Task: estimate the PET-MAD-S 1.6 (machine-learned potential) result for rhombohedral CdPb3S3Se [R3m] (on the lattice of MgPb3S3Se).
Answer: lowest optical phonon at the zone centre (negative if imaginary) 38.81 cm⁻¹